Relaxed structures from a DFT study of Si on Ga's site next to a vacancy of Ga in GaP (F-43m)

They can include metastable forms and reference structures, such as a clean host or a free molecule. Learned potentials proposed many of the starting structures, and made any amorphous part.

A periodic cell (Ga126P128Si, net moment 2 μB), relaxed in r2SCAN:
255
Lattice="-10.9039 10.9039 10.9039 10.9039 -10.9039 10.9039 10.9039 10.9039 -10.9039" pbc="T T T"
P 9.537 9.537 -6.823
Ga 8.168 8.169 -5.463
Ga 13.611 8.181 -5.472
Ga 10.899 10.899 -5.456
Ga 8.181 13.611 -5.472
P 6.812 4.087 -4.088
P 17.714 4.088 -4.09
P 4.087 6.812 -4.088
P 9.538 6.815 -4.095
P 14.98 6.818 -4.103
P 6.815 9.539 -4.095
P 12.263 9.54 -4.093
P 9.54 12.263 -4.093
P 6.818 14.98 -4.103
P 4.088 17.714 -4.09
Ga 5.454 2.724 -2.724
Ga 10.904 2.731 -2.732
Ga 2.724 5.454 -2.724
Ga 8.177 5.451 -2.729
Ga 13.626 5.452 -2.731
Ga 5.451 8.178 -2.729
Ga 10.9 8.175 -2.728
Ga 2.731 10.904 -2.732
Ga 8.175 10.9 -2.728
Ga 5.452 13.627 -2.731
P 6.818 1.364 -1.362
P 4.086 4.086 -1.362
P 9.541 4.09 -1.364
P 14.992 4.087 -1.367
P 1.364 6.819 -1.362
P 6.813 6.813 -1.364
P 12.265 6.813 -1.364
P 4.09 9.541 -1.364
P 9.538 9.538 -1.364
P 6.813 12.266 -1.364
P 4.086 14.992 -1.367
P 1.346 1.346 -1.322
Ga 5.459 0 -0.001
Ga 10.904 0.002 0.002
Ga 2.736 2.736 0.022
Ga 8.18 2.729 0.003
Ga 13.634 2.719 -0.002
Ga 19.084 2.71 -0.029
Ga 16.36 5.442 -0.002
Ga 0 5.459 -0.001
Ga 5.452 5.452 0.005
Ga 10.904 5.451 0.002
Ga 2.729 8.18 0.003
Ga 8.176 8.176 0.002
Ga 13.63 8.173 0.001
Ga 0.001 10.904 0.002
Ga 5.451 10.905 0.002
Ga 10.901 10.901 0.001
Ga 2.718 13.634 -0.002
Ga 8.173 13.63 0.001
Ga 5.442 16.36 -0.002
Ga 2.71 19.084 -0.029
P 6.817 -1.362 1.364
P 15.003 1.347 1.356
P 4.101 1.369 1.365
P 9.542 1.368 1.368
P 1.369 4.101 1.365
P 6.819 4.094 1.368
P 12.269 4.085 1.365
P -1.362 6.817 1.364
P 4.094 6.819 1.368
P 9.541 6.814 1.367
P 14.995 6.807 1.364
P 1.368 9.542 1.368
P 6.814 9.541 1.367
P 12.265 9.536 1.364
P 4.085 12.27 1.365
P 9.536 12.265 1.364
P 1.347 15.003 1.356
P 6.807 14.996 1.364
Ga 10.903 -2.729 2.728
Ga 19.085 -0.075 2.656
Ga 2.713 0.021 2.707
Ga 8.179 0.006 2.731
Ga 13.632 -0.004 2.722
Ga 0.021 2.713 2.707
Ga 5.46 2.735 2.736
Ga 10.902 2.735 2.737
Ga 16.359 2.713 2.716
Ga 13.628 5.45 2.731
Ga 2.734 5.46 2.736
Ga 8.179 5.458 2.738
Ga 0.006 8.179 2.731
Ga 5.458 8.179 2.738
Ga 10.902 8.178 2.733
Ga -2.729 10.903 2.728
Ga 2.735 10.902 2.737
Ga 8.178 10.902 2.733
Ga -0.004 13.632 2.722
Ga 5.449 13.628 2.731
Ga 2.713 16.359 2.716
Ga -0.076 19.085 2.655
P 17.742 1.337 4.043
P 1.337 17.743 4.043
P 6.809 -4.087 4.086
P 4.069 -1.359 4.067
P 9.54 -1.363 4.089
P 14.995 -1.37 4.079
P 1.363 1.364 4.091
P 6.818 1.371 4.099
P 12.268 1.362 4.088
P -1.359 4.07 4.067
P 4.095 4.095 4.098
P 9.543 4.103 4.108
P 14.998 4.081 4.084
P -4.088 6.809 4.086
P 1.371 6.818 4.099
P 6.821 6.821 4.105
P 12.263 6.813 4.098
P -1.363 9.54 4.089
P 4.103 9.543 4.108
P 9.539 9.539 4.098
P 1.362 12.268 4.088
P 6.813 12.263 4.098
P -1.371 14.995 4.079
P 4.081 14.998 4.083
Ga 8.174 -2.725 5.449
Ga 13.63 -2.73 5.448
Ga 5.441 0.004 5.442
Ga 16.367 -0.008 5.429
Ga 0.004 5.441 5.442
Ga 16.356 5.447 5.448
Ga -2.725 8.174 5.449
Ga -2.73 13.63 5.448
Ga -0.008 16.367 5.428
Ga 5.446 16.356 5.448
Ga 10.9 -5.459 5.458
Ga 10.903 0.001 5.452
Ga 2.73 2.731 5.456
Ga 8.177 2.744 5.472
Ga 13.629 2.726 5.451
Ga 5.459 5.459 5.472
Ga 10.892 5.478 5.488
Ga 2.744 8.178 5.472
Ga 8.183 8.183 5.482
Ga 13.627 8.178 5.455
Ga -5.459 10.9 5.459
Ga 0.001 10.903 5.452
Ga 5.478 10.893 5.488
Ga 2.726 13.629 5.451
Ga 8.178 13.627 5.455
P 12.267 -6.825 6.828
P 9.538 -4.088 6.815
P 6.805 -1.363 6.807
P 12.268 -1.363 6.812
P 4.089 1.364 6.816
P 9.54 1.363 6.816
P 15.002 1.359 6.801
P 1.364 4.089 6.816
P 6.823 4.113 6.844
P 12.265 4.089 6.817
P -1.363 6.806 6.807
P 4.113 6.823 6.844
P -4.088 9.538 6.815
P 1.363 9.54 6.816
P 12.261 9.538 6.818
P -6.825 12.267 6.828
P -1.363 12.268 6.812
P 4.089 12.265 6.817
P 9.538 12.262 6.818
P 1.359 15.002 6.801
P 9.543 6.849 6.87
P 6.849 9.543 6.87
Ga 8.171 -5.449 8.173
Ga 5.443 -2.725 8.171
Ga 10.903 -2.724 8.176
Ga 2.724 0 8.177
Ga 8.171 0.002 8.175
Ga 0 2.724 8.177
Ga 5.453 2.735 8.181
Ga 10.899 2.729 8.182
Ga -2.725 5.443 8.171
Ga 2.735 5.453 8.181
Ga 13.622 5.455 8.18
Ga -5.449 8.171 8.173
Ga 0.002 8.171 8.175
Ga 10.877 8.258 8.25
Ga -2.724 10.903 8.176
Ga 2.729 10.899 8.182
Ga 8.257 10.878 8.25
Ga 5.455 13.623 8.18
Ga 8.152 5.513 8.251
Ga 5.513 8.152 8.251
P 9.54 -6.809 9.539
P 6.809 -4.088 9.538
P 4.085 -1.365 9.54
P 9.539 -1.362 9.539
P 1.36 1.36 9.541
P 6.813 1.363 9.541
P 12.268 1.361 9.537
P -1.365 4.085 9.54
P 4.087 4.087 9.545
P 9.534 4.088 9.539
P -4.088 6.81 9.538
P 1.363 6.813 9.541
P 12.251 6.818 9.535
P -6.809 9.54 9.539
P -1.362 9.539 9.539
P 4.088 9.534 9.539
P 1.361 12.268 9.537
P 6.818 12.252 9.535
P 6.883 6.883 9.681
P 9.522 9.523 9.723
Si 10.89 10.89 10.824
Ga 8.176 -2.724 10.902
Ga 5.45 0 10.902
Ga 2.725 2.725 10.904
Ga 8.173 2.73 10.908
Ga 0 5.45 10.902
Ga 5.473 5.473 10.881
Ga 10.865 5.476 10.902
Ga -2.724 8.176 10.902
Ga 2.73 8.174 10.908
Ga 5.476 10.865 10.902
P 9.599 -9.595 12.2
P 9.462 6.827 12.217
P 6.827 9.463 12.218
P -9.596 9.599 12.2
P 6.831 -6.832 12.262
P 6.813 -1.364 12.266
P 4.084 1.357 12.267
P 9.538 1.361 12.267
P 1.357 4.084 12.267
P 6.797 4.079 12.267
P -6.832 6.831 12.262
P -1.364 6.813 12.266
P 4.079 6.797 12.267
P 1.36 9.538 12.267
Ga 8.179 -5.456 13.624
Ga 5.452 -2.728 13.629
Ga 2.724 -0.004 13.629
Ga -0.004 2.724 13.629
Ga 5.447 2.721 13.629
Ga 2.721 5.447 13.629
Ga -2.729 5.452 13.629
Ga 8.166 5.458 13.604
Ga -5.456 8.18 13.624
Ga 5.458 8.166 13.604
P 4.087 -1.366 14.994
P 1.361 1.361 14.991
P 6.807 1.359 14.998
P -1.366 4.087 14.994
P 4.083 4.083 14.995
P 1.359 6.807 14.998
P 6.805 6.805 14.99
Ga 0.002 0.002 16.359
Ga 2.722 2.723 16.355
Ga 5.448 5.448 16.354
Ga 2.72 -0.019 19.08
Ga -0.019 2.72 19.08

A periodic cell (Ga126P128Si), relaxed in r2SCAN:
255
Lattice="-10.9039 10.9039 10.9039 10.9039 -10.9039 10.9039 10.9039 10.9039 -10.9039" pbc="T T T"
P 9.541 9.539 -6.823
Ga 8.17 8.169 -5.465
Ga 13.617 8.182 -5.469
Ga 10.902 10.901 -5.456
Ga 8.184 13.616 -5.469
P 9.539 6.815 -4.098
P 14.983 6.817 -4.102
P 6.816 9.537 -4.098
P 12.264 9.54 -4.094
P 9.541 12.263 -4.094
P 6.819 14.982 -4.102
P 4.09 17.714 -4.091
Ga 5.454 2.724 -2.725
Ga 2.725 5.452 -2.725
Ga 8.178 5.45 -2.73
Ga 13.626 5.453 -2.733
Ga 5.452 8.176 -2.73
Ga 10.901 8.175 -2.73
Ga 2.732 10.903 -2.733
Ga 8.177 10.899 -2.73
Ga 5.454 13.625 -2.733
P 6.82 1.364 -1.363
P 4.087 4.085 -1.363
P 9.542 4.09 -1.365
P 14.991 4.088 -1.368
P 1.366 6.818 -1.364
P 6.814 6.812 -1.365
P 12.265 6.814 -1.365
P 4.092 9.54 -1.366
P 9.538 9.537 -1.365
P 6.815 12.264 -1.366
P 4.089 14.99 -1.368
P 1.347 1.345 -1.321
Ga 10.904 0.002 0.001
Ga 2.737 2.736 0.022
Ga 8.181 2.729 0.003
Ga 13.628 2.725 -0.005
Ga 19.083 2.713 -0.03
Ga 16.36 5.443 -0.003
Ga 0.001 5.459 -0.002
Ga 5.453 5.452 0.005
Ga 10.903 5.453 0.001
Ga 2.731 8.179 0.003
Ga 8.177 8.175 0.002
Ga 13.63 8.174 0
Ga 0.004 10.903 0.001
Ga 5.454 10.901 0.001
Ga 10.901 10.9 0
Ga 2.726 13.626 -0.005
Ga 8.175 13.629 0
Ga 5.445 16.358 -0.003
Ga 2.714 19.082 -0.03
P 6.819 -1.362 1.363
P 4.104 1.37 1.364
P 9.543 1.369 1.368
P 14.994 1.356 1.357
P 1.371 4.103 1.364
P 6.82 4.094 1.368
P 12.266 4.088 1.365
P -1.36 6.817 1.363
P 4.096 6.819 1.368
P 9.541 6.814 1.367
P 14.995 6.807 1.364
P 1.37 9.541 1.368
P 6.816 9.539 1.367
P 12.265 9.535 1.364
P 4.09 12.265 1.365
P 9.537 12.263 1.364
P 1.358 14.992 1.357
P 6.809 14.993 1.364
Ga 19.096 -0.056 2.667
Ga 2.719 0.024 2.709
Ga 8.18 0.006 2.73
Ga 13.629 -0.004 2.721
Ga 0.026 2.718 2.709
Ga 5.462 2.735 2.737
Ga 10.901 2.736 2.738
Ga 16.358 2.717 2.715
Ga 2.737 5.461 2.737
Ga 8.179 5.459 2.74
Ga 13.626 5.451 2.731
Ga 0.007 8.178 2.73
Ga 5.461 8.178 2.74
Ga 10.902 8.178 2.734
Ga -2.728 10.902 2.727
Ga 2.737 10.899 2.738
Ga 8.18 10.9 2.734
Ga -0.002 13.627 2.721
Ga 5.453 13.625 2.731
Ga 2.718 16.357 2.715
Ga -0.056 19.093 2.665
P 17.741 1.344 4.048
P 1.345 17.74 4.047
P 4.073 -1.359 4.067
P 9.54 -1.364 4.088
P 14.996 -1.37 4.075
P 1.366 1.364 4.091
P 6.82 1.371 4.098
P 12.267 1.362 4.088
P -1.358 4.071 4.067
P 4.096 4.095 4.097
P 9.543 4.103 4.109
P 14.997 4.082 4.084
P -4.086 6.81 4.085
P 1.373 6.818 4.098
P 6.822 6.82 4.108
P 12.261 6.813 4.1
P -1.362 9.539 4.088
P 4.105 9.541 4.109
P 9.539 9.538 4.099
P 1.364 12.266 4.088
P 6.814 12.26 4.1
P -1.368 14.994 4.075
P 4.084 14.996 4.084
Ga 8.175 -2.725 5.449
Ga 13.631 -2.732 5.445
Ga 5.443 0.004 5.442
Ga 16.368 -0.008 5.428
Ga 0.006 5.441 5.442
Ga 16.357 5.447 5.447
Ga -2.724 8.173 5.449
Ga -2.73 13.629 5.445
Ga -0.007 16.366 5.427
Ga 5.449 16.356 5.447
Ga 10.902 0.001 5.451
Ga 2.732 2.731 5.456
Ga 8.175 2.745 5.474
Ga 13.629 2.726 5.45
Ga 5.458 5.457 5.475
Ga 10.889 5.478 5.492
Ga 2.746 8.174 5.473
Ga 8.184 8.182 5.486
Ga 13.624 8.177 5.459
Ga -5.459 10.899 5.457
Ga 0.002 10.901 5.451
Ga 5.48 10.888 5.492
Ga 2.728 13.628 5.45
Ga 8.178 13.623 5.459
P 12.268 -6.827 6.827
P 9.54 -4.088 6.813
P 14.992 -4.093 6.813
P 6.807 -1.363 6.807
P 12.27 -1.363 6.809
P 4.09 1.363 6.815
P 9.54 1.363 6.815
P 15.003 1.358 6.8
P 1.364 4.088 6.815
P 6.825 4.113 6.845
P 12.266 4.088 6.817
P -1.361 6.806 6.807
P 4.114 6.823 6.845
P -4.087 9.538 6.814
P 1.364 9.539 6.815
P 12.256 9.535 6.825
P -6.826 12.266 6.827
P -1.362 12.268 6.81
P 4.09 12.264 6.817
P 9.536 12.254 6.825
P -4.091 14.99 6.813
P 1.359 15.001 6.8
P 6.812 14.993 6.812
P 9.535 6.843 6.876
P 6.845 9.534 6.876
Ga 8.172 -5.448 8.172
Ga 5.445 -2.725 8.171
Ga 10.904 -2.724 8.175
Ga 2.725 0 8.176
Ga 8.172 0.002 8.175
Ga 0.002 2.723 8.176
Ga 5.452 2.736 8.179
Ga 10.897 2.729 8.181
Ga -2.723 5.443 8.171
Ga 2.737 5.451 8.179
Ga 13.627 5.452 8.177
Ga -5.447 8.171 8.172
Ga 0.004 8.171 8.175
Ga -2.723 10.903 8.175
Ga 2.731 10.895 8.181
Ga 0.001 13.634 8.17
Ga 5.453 13.626 8.176
Ga 8.125 5.526 8.266
Ga 5.528 8.123 8.266
Ga 10.869 8.247 8.256
Ga 8.249 10.868 8.255
P 9.542 -6.808 9.538
P 6.811 -4.088 9.538
P 4.086 -1.365 9.539
P 9.541 -1.362 9.538
P 1.36 1.358 9.54
P 6.813 1.363 9.54
P 12.269 1.36 9.535
P -1.364 4.085 9.539
P 4.088 4.086 9.544
P 9.53 4.09 9.534
P -4.087 6.809 9.538
P 1.365 6.812 9.54
P 12.258 6.815 9.533
P -6.807 9.54 9.538
P -1.361 9.539 9.538
P 4.092 9.528 9.534
P 1.362 12.267 9.535
P 6.816 12.257 9.532
P 6.924 6.922 9.72
P 9.52 9.519 9.741
Ga 5.489 5.487 10.849
Si 10.893 10.892 10.831
Ga 8.177 -2.724 10.901
Ga 5.451 0.001 10.901
Ga 2.727 2.726 10.9
Ga 8.177 2.73 10.906
Ga 0.002 5.449 10.901
Ga 10.884 5.454 10.89
Ga -2.723 8.175 10.902
Ga 2.732 8.175 10.906
Ga -5.443 10.904 10.902
Ga 5.455 10.884 10.889
P 9.603 -9.588 12.201
P 9.516 6.796 12.241
P 6.796 9.518 12.244
P -9.587 9.602 12.201
P 6.831 -6.831 12.261
P 6.813 -1.364 12.266
P 4.084 1.357 12.266
P 9.539 1.358 12.266
P 1.358 4.082 12.266
P 6.793 4.081 12.256
P -6.829 6.829 12.261
P -1.363 6.811 12.266
P 4.083 6.792 12.255
P 1.36 9.538 12.265
Ga 8.181 -5.455 13.623
Ga 5.451 -2.728 13.63
Ga 2.724 -0.004 13.629
Ga -0.002 2.722 13.629
Ga 5.448 2.722 13.624
Ga -2.727 5.45 13.63
Ga 2.724 5.447 13.624
Ga 8.157 5.45 13.599
Ga -5.454 8.179 13.623
Ga 0 8.174 13.631
Ga 5.452 8.154 13.599
P 4.085 -1.367 14.996
P 1.361 1.359 14.993
P 6.807 1.359 14.995
P -1.366 4.084 14.996
P 4.084 4.083 14.992
P -4.093 6.816 14.989
P 1.36 6.806 14.995
P 6.808 6.806 14.984
Ga 0.001 0 16.361
Ga 2.723 2.722 16.354
Ga -0.003 5.444 16.361
Ga 5.449 5.447 16.351
Ga 2.72 -0.021 19.08
Ga -0.02 2.719 19.08

A periodic cell (Ga126P128Si), relaxed in HSE06:
255
Lattice="-10.9302 10.9302 10.9302 10.9302 -10.9302 10.9302 10.9302 10.9302 -10.9302" pbc="T T T"
P 9.565 9.566 -6.834
Ga 8.189 8.19 -5.473
P 17.758 4.1 -4.102
P 9.562 6.832 -4.106
P 15.022 6.835 -4.11
P 6.832 9.562 -4.106
P 6.835 15.022 -4.11
Ga 5.464 2.729 -2.73
Ga 2.729 5.465 -2.73
Ga 8.196 5.464 -2.736
Ga 13.659 5.468 -2.739
Ga 5.463 8.196 -2.736
Ga 10.927 8.198 -2.735
Ga 8.197 10.928 -2.735
Ga 5.467 13.66 -2.739
P 6.835 1.368 -1.366
P 4.094 4.094 -1.366
P 9.564 4.101 -1.369
P 15.027 4.099 -1.371
P 1.367 6.836 -1.366
P 6.829 6.83 -1.369
P 12.295 6.832 -1.369
P 4.101 9.565 -1.369
P 9.561 9.562 -1.368
P 6.831 12.295 -1.369
P 4.099 15.027 -1.371
P 1.343 1.344 -1.32
Ga 5.473 0 -0.002
Ga 10.929 0.004 0.001
Ga 2.741 2.741 0.023
Ga 8.2 2.737 0.003
Ga 13.656 2.735 -0.005
Ga 19.128 2.721 -0.031
Ga 5.464 5.465 0.005
Ga 10.927 5.468 0.001
Ga 16.398 5.458 -0.003
Ga 2.737 8.2 0.003
Ga 8.195 8.196 0.002
Ga 13.663 8.195 0
Ga 0.003 10.93 0.001
Ga 5.468 10.928 0.001
Ga 10.928 10.929 0
Ga 2.735 13.657 -0.005
Ga 8.195 13.663 0
Ga 5.457 16.399 -0.003
Ga 2.721 19.128 -0.031
P 1.32 -1.297 1.295
P 6.835 -1.364 1.366
P 17.704 -1.345 1.387
P 4.114 1.375 1.367
P 9.565 1.374 1.371
P 15.026 1.364 1.36
P 1.374 4.115 1.367
P 6.836 4.106 1.371
P 12.293 4.101 1.369
P -1.365 6.835 1.366
P 4.105 6.837 1.371
P 9.563 6.833 1.37
P 15.03 6.825 1.368
P 1.373 9.565 1.371
P 6.832 9.563 1.37
P 12.294 9.56 1.367
P 4.101 12.294 1.369
P 9.559 12.294 1.367
P 1.364 15.026 1.36
P 6.825 15.031 1.368
P -1.346 17.705 1.386
Ga 10.929 -2.736 2.735
Ga 2.727 0.028 2.716
Ga 8.198 0.007 2.737
Ga 13.657 -0.001 2.727
Ga 19.157 -0.036 2.688
Ga 0.028 2.727 2.716
Ga 5.475 2.744 2.743
Ga 10.925 2.745 2.745
Ga 16.396 2.727 2.721
Ga 2.743 5.475 2.743
Ga 8.198 5.474 2.747
Ga 13.657 5.467 2.738
Ga 0.007 8.199 2.737
Ga 5.474 8.198 2.747
Ga 10.927 8.2 2.74
Ga -2.736 10.929 2.735
Ga 2.745 10.926 2.745
Ga 8.199 10.928 2.74
Ga -0.002 13.658 2.728
Ga 5.466 13.658 2.738
Ga 2.726 16.397 2.721
Ga -0.036 19.158 2.688
P 6.827 -4.096 4.094
P 4.082 -1.36 4.076
P 9.562 -1.366 4.098
P 15.027 -1.371 4.09
P 1.369 1.37 4.101
P 6.836 1.376 4.107
P 12.295 1.368 4.098
P 17.784 1.355 4.062
P -1.361 4.083 4.076
P 4.105 4.106 4.106
P 9.564 4.115 4.12
P 15.032 4.094 4.093
P 1.375 6.836 4.107
P 6.837 6.838 4.118
P 12.289 6.831 4.11
P -1.366 9.563 4.098
P 4.115 9.565 4.12
P 9.562 9.563 4.109
P 1.367 12.296 4.098
P 6.83 12.29 4.11
P -1.371 15.027 4.09
P 4.093 15.033 4.093
P 1.354 17.785 4.062
Ga 16.406 -0.006 5.443
Ga -0.007 16.407 5.443
Ga 2.724 -2.726 5.452
Ga 8.194 -2.73 5.462
Ga 13.658 -2.738 5.462
Ga 0.002 0.002 5.467
Ga 5.456 0.006 5.455
Ga 10.927 0.003 5.465
Ga -2.727 2.725 5.452
Ga 2.739 2.74 5.47
Ga 13.661 2.735 5.464
Ga 8.193 2.753 5.486
Ga 0.006 5.456 5.455
Ga 5.469 5.47 5.487
Ga 10.913 5.495 5.507
Ga -2.731 8.194 5.462
Ga 2.753 8.193 5.486
Ga 8.203 8.204 5.5
Ga 13.654 8.198 5.472
Ga 0.002 10.927 5.465
Ga 5.494 10.914 5.506
Ga -2.738 13.659 5.463
Ga 2.734 13.661 5.464
Ga 8.198 13.655 5.472
P 12.295 -6.845 6.846
P 9.562 -4.097 6.83
P 15.025 -4.102 6.831
P 1.365 -1.365 6.829
P 6.823 -1.364 6.824
P 12.296 -1.365 6.828
P -1.366 1.366 6.829
P 4.1 1.368 6.832
P 9.562 1.367 6.831
P 15.038 1.363 6.816
P 1.367 4.1 6.832
P 12.294 4.099 6.833
P -1.365 6.824 6.824
P 15.03 6.828 6.828
P -4.098 9.562 6.83
P 1.367 9.562 6.831
P 12.282 9.558 6.843
P -6.846 12.295 6.846
P -1.366 12.296 6.828
P 4.099 12.295 6.833
P 9.557 12.282 6.843
P -4.103 15.026 6.831
P 1.362 15.039 6.816
P 6.84 4.124 6.859
P 4.123 6.841 6.859
P 9.556 6.861 6.893
P 6.86 9.557 6.893
Ga 8.19 -5.46 8.192
Ga 5.459 -2.73 8.192
Ga 10.928 -2.729 8.196
Ga 2.732 0.003 8.197
Ga 8.191 0.005 8.195
Ga 13.667 0 8.19
Ga 0.002 2.733 8.197
Ga 5.465 2.746 8.198
Ga 10.921 2.737 8.2
Ga -2.73 5.46 8.192
Ga 2.745 5.466 8.198
Ga 13.66 5.466 8.194
Ga -5.461 8.191 8.192
Ga 0.004 8.192 8.195
Ga -2.73 10.928 8.196
Ga 2.736 10.922 8.2
Ga 0 13.668 8.19
Ga 5.465 13.661 8.194
Ga 8.13 5.547 8.286
Ga 5.547 8.131 8.286
Ga 10.888 8.272 8.278
Ga 8.272 10.889 8.278
P 9.563 -6.824 9.561
P 6.827 -4.097 9.562
P 4.096 -1.367 9.563
P 9.562 -1.364 9.562
P 1.364 1.364 9.564
P 6.829 1.37 9.563
P 12.297 1.365 9.558
P -1.367 4.097 9.563
P 4.099 4.1 9.567
P 9.547 4.101 9.552
P -4.098 6.828 9.562
P 1.369 6.83 9.563
P 12.288 6.835 9.552
P 4.101 9.548 9.552
P -6.825 9.564 9.562
P -1.364 9.562 9.562
P 1.365 12.298 9.558
P 6.834 12.289 9.552
P 6.954 6.954 9.749
P 9.541 9.542 9.775
Ga 10.93 -5.456 10.928
Ga 8.196 -2.729 10.929
Ga 5.464 0.003 10.928
Ga 2.735 2.736 10.926
Ga 8.198 2.738 10.933
Ga 0.003 5.465 10.927
Ga 5.51 5.511 10.863
Ga 10.925 5.453 10.899
Ga -2.73 8.196 10.929
Ga 2.737 8.199 10.933
Ga 5.452 10.926 10.898
Si 10.918 10.918 10.857
P 9.633 -9.61 12.225
P 6.847 -6.846 12.291
P 6.828 -1.366 12.296
P 4.093 1.362 12.295
P 9.562 1.362 12.296
P 1.361 4.093 12.295
P 6.806 4.092 12.281
P -6.847 6.848 12.291
P -1.367 6.828 12.296
P 4.092 6.807 12.281
P 1.361 9.562 12.296
Ga 8.162 5.446 13.648
Ga 5.446 8.162 13.648
Ga 8.2 -5.466 13.656
Ga 5.463 -2.733 13.663
Ga 2.73 -0.002 13.662
Ga -0.003 2.73 13.662
Ga 5.46 2.73 13.657
Ga -2.734 5.463 13.663
Ga 2.729 5.461 13.657
Ga -5.467 8.201 13.656
P 6.833 -4.103 15.025
P 4.093 -1.369 15.033
P 1.363 1.364 15.029
P 6.821 1.363 15.032
P -1.37 4.094 15.032
P 4.092 4.093 15.029
P 1.363 6.822 15.032
P 6.822 6.822 15.027
Ga 5.466 -5.468 16.39
Ga 0 0.001 16.401
Ga 5.456 -0.004 16.402
Ga 2.728 2.728 16.395
Ga -5.468 5.467 16.39
Ga -0.004 5.456 16.402
Ga 5.457 5.458 16.395
Ga 2.722 -0.023 19.128
Ga -0.024 2.723 19.128
